## C15 CaAl2 (100) surface (space group Fd-3m), a half-occupied layer of Al termination above Ca
r2SCAN meta-GGA results
mean tensile surface stress (τ11 + τ22)/2: 1.1 N/m

## BiMoO4 (102) surface (space group Cmcm), O (out of BiMoO4) termination above BiMoO3 (out of BiMoO4) and BiMoO4
r2SCAN meta-GGA results
mean tensile surface stress (τ11 + τ22)/2: -1.1 N/m